DFT results

Compound	Symmetry	Method	Remark	top zone-centre optical mode [cm^-1]
Au₂F₈Hg	P4/mcc, tetragonal	r²SCAN	without LO-TO splitting	632